LN-type zinc metastannate, wavelength: 1550 | crystal optics for second-harmonic generation (r²SCAN's bands, shifted to HSE06's gap) | birefringent walk-off at the best phase-matching orientation for a 1550 nm pump: 0.8 deg | birefringence at 1550 nm: 0.032 | short-wavelength phase-matching limit of the SHG output: 635 nm